{"formula": "AlAs", "sg": "F-43m", "case": "under a constant hydrostatic pressure of 4 GPa, in tension along [111], other stresses relaxed, stress and strain counted from the hydrostatic state", "xc": "HSE06 on r²SCAN geometries", "remark": "not checked against measurements", "tensile σ_ideal (estimated at r2SCAN ε_peak) [GPa]": 19.9}
{"formula": "amorphous Ga-Zn oxide (Ga:Zn = 2:1)", "case": "O atom (bonded to 2 Ga and 1 Zn; 3.40 Å from the defect) at interstitial H (charge -1; as a hydroxyl; nearest metals Ga at 2.5 Å, Zn at 2.5 Å, Zn at 2.5 Å, Zn at 2.6 Å and Ga at 2.7 Å)", "xc": "DFT (r2SCAN)", "remark": "not checked against measurements; a learned potential made the glass; metals trap two of the electrons; includes a lasting rearrangement of the glass; without the cell's charged background, about 0.2 eV higher per unit of positive charge; with the core hole its sign may differ", "initial-state O 1s core-level shift (CLS) from the mean O binding energy in the defect-free film [eV]": 0.13, "O 1s binding energy shift without final-state effects, relative to the same atom in the absence of the defect [eV]": 0.10}
{"formula": "Si₂Zr", "sg": "Cmcm", "case": "free-standing wire, 0.59 nm across and running along [001],, 6 atoms per unit cell, composition Zr₂Si₄, T = 300 K, transport along the wire axis", "xc": "PBEsol on rescaled r²SCAN geometries", "remark": "not checked against measurements", "ballistic conductance G_b with E_F shifted by -0.2 eV [G₀]": 2.86, "ballistic conductance G_b with E_F shifted by -0.1 eV [G₀]": 3.52, "ballistic conductance G_b with E_F shifted by +0.1 eV [G₀]": 4.16, "ballistic conductance G_b with E_F shifted by +0.2 eV [G₀]": 4.44}
{"formula": "aqueous cleavage of the Si-O bond of Si(OH)3-OB(OH)3⁻ (a cluster model of borosilicate glass) by HF with H3PO4", "case": "reactants plus 3 explicit H2O, preformed etchant complex conc. 1 M, associative mechanism", "xc": "ωB97M-V/C-PCM//B3LYP-D4", "remark": "this method missed its lab check; the change with temperature is unreliable", "common logarithm of the transition-state theory (TST) rate per bond per second with 1 molar pre-associated etchant at 80 °C": 4.1, "common logarithm of the transition-state theory (TST) rate per bond per second with 1 molar pre-associated etchant at 160 °C": 5.6}
{"formula": "amorphous 1:4:1 indium-gallium-zinc oxide", "case": "Zn atom (bonded to 3 O and 1 H; to 4 O without the defect; 1.69 Å from the defect) at interstitial H (charge -1; as H on metal; nearest metals Zn at 1.7 Å, Zn at 1.7 Å, Ga at 2.6 Å, Ga at 3.1 Å and In at 3.3 Å)", "xc": "HSE06 on r²SCAN geometries", "remark": "such values missed their lab check; a learned potential made the glass; usually not the lowest form at this charge; the sign means little, as η is near 1", "C_Q(⁶⁷Zn) [MHz]": 11.2}
{"formula": "single H adatom on the Al(110) surface", "xc": "transition-state theory on r²SCAN+rVV10", "remark": "this method missed its lab check on barriers", "hopping rate per path in the easiest direction at 25 °C [s⁻¹]": 4.5e+08, "hopping rate per path in the easiest direction at 100 °C [s⁻¹]": 3.3e+09, "hopping rate per path in the easiest direction at 250 °C [s⁻¹]": 3.3e+10, "hopping rate per path in the easiest direction at 400 °C [s⁻¹]": 1.2e+11}
{"formula": "fluorine interstitial (F_i) in amorphous Ga-Zn oxide with Ga:Zn = 1:2", "case": "site where it relaxes to a fluoride ion in the -1 charge state, d(F–Zn) = 2.04, 2.11, 2.14 Å, E_F = E_C, μ_F = ½E(F₂)", "xc": "DD-PBE0", "remark": "a learned potential made the glass; not checked against measurements; one site in one model", "E^f (q = -1) [eV]": -4.14}
{"formula": "surface-hydroxylated m-HfO₂(1̄11) (2.3 OH_t and 2.3 OH_br per nm²)", "case": "W atom (in C5O5W; bonded to 5 C, and to O of the surface) of the adsorbed product of the step W(CO)6 → W(CO)5* + CO, surface concentration Γ = 0.76 nm⁻²", "xc": "r²SCAN on r²SCAN+rVV10 geometries", "remark": "the product may have lower forms", "W Bader charge (ground state) [e]": 1.63, "Bader charge on W in the core-hole state, including the charge of the hole [e]": 1.38, "change in adsorbate Bader electron population from the ground state to the core-hole state (overestimates electron transfer)": 0.18}
{"formula": "cluster of 6 Sn atoms on W(110) precovered with 0.5 ML of O at threefold sites in a (2×1) pattern", "case": "lowest-energy structure found, unreacted with the surface", "xc": "r²SCAN+rVV10", "remark": "this method missed its lab check; the flat form isn't level", "energy released per atom when isolated adatoms aggregate into the cluster (positive if exothermic) [eV]": -0.01, "E_(N−1) + E_1 − E_N (adsorbed clusters and isolated adatom) [eV]": 0.12, "cohesive energy per atom of the adsorbed cluster, including its bonding to the surface, vs. free atoms (positive = bound) [eV]": 3.57, "energy required to break up into separate 3- and 3-atom clusters on the surface [eV]": -0.10}
{"formula": "aqueous [Pd(C3H2O4)2]²⁻", "case": "square planar, singlet, ligand bound by 4 carboxyl O; ligand, in any protonation state: malonate", "xc": "ωB97M-V/SMD//B3LYP-D4 with no outer waters", "Pd–ligand Wiberg bond order (carboxyl O donor)": 0.35}
{"formula": "low-cristobalite SiO₂ (101) facet terminated by single silanols at 4.9/nm²", "case": "Cl atom (in Cl3V; bonded to V; accepting an H bond from O; one of 2 alike) of the adsorbed product of the step O-H* + VCl4 → O-VCl3* + HCl, surface concentration Γ = 0.61 nm⁻²", "xc": "r²SCAN ΔSCF on r²SCAN+rVV10 geometries", "remark": "its lab check passed, but had no case like this; the product may have lower forms", "Cl 2p3/2 binding energy (referenced to the vacuum level of the adsorbate-free surface, calibrated to one measured line) [eV]": 204.60}
{"formula": "reaction of H₃PO₄ with Sn(OH)₂F–OSn(OH)₃ (model compound for SnO₂) that cleaves the Sn–O linkage in aqueous solution", "case": "microsolvated by 3 extra waters, 1 mol/L etchant, metal binds the entering ligand first", "xc": "ωB97M-V/SMD//B3LYP-D4", "remark": "this method missed its lab check; the change with temperature is unreliable; rough, as its top isn't a saddle; the metal has fewer neighbors than in many solids, so may react far more easily than its film; the metal may hold too few waters; ωB97M-V's barriers on metals are below measured ones; forms with a further bridge, which can be much lower, were left out", "free energy of activation ΔG_act (80 °C, max. rise from reactants or any prior minimum) [kJ mol⁻¹]": 63.6, "log10 of the Eyring rate constant per bond (s⁻¹) at 80 °C and 1 M etchant": 3.5, "free energy of activation ΔG_act (160 °C, max. rise from reactants or any prior minimum) [kJ mol⁻¹]": 63.8, "log10 of the Eyring rate constant per bond (s⁻¹) at 160 °C and 1 M etchant": 5.3}
{"formula": "gas-phase dissociative ionization e⁻ + BMe3(OMe2) → BMe3 + Me2O⁺ + 2 e⁻", "xc": "PBE0-D3(BJ)//ωB97X-D3(BJ)", "remark": "not checked against measurements", "thermochemical onset at 0 K [eV]": 9.71}
{"formula": "CO2 adsorbed on bare In0.5Ga0.5As(110)", "case": "coverage 0.69 per nm², intact", "xc": "rev-vdW-DF2//r²SCAN+rVV10", "remark": "the same calculation in r2SCAN+rVV10 missed its lab check; the alloy is an ordered stand-in", "E_ad (negative values indicate attraction to the surface) [eV]": -0.23}
{"formula": "4H-CSi", "sg": "P6₃mc", "case": "(O_C–Sc_Si) defect complex, 4H polytype, charge 0, spin 1/2, on the hexagonal site of C and the quasi-cubic site of Si, about C1 symmetry, nucleus: Sc with 1 O at 2.05 Å and 3 C at 2.11 to 2.15 Å, part of the defect, 3.05 Å from the atom with the most spin", "xc": "PBEsol on HSE06 geometries", "Voronoi atomic spin population ρ [electrons]": 0.089}
{"formula": "transition state of the gas-phase ligand exchange Pt(acac)2 + SiH2I2 → Pt(acac)I + SiH2IOC(CH3)(CHC(CH3)(O))", "case": "singlet path; acac: acetylacetonate", "xc": "ωB97X-D3(BJ)", "imaginary frequency magnitude [1/cm]": 118, "overall charge on the first reactant's atoms by Hirshfeld (stockholder) partitioning [e]": -0.11}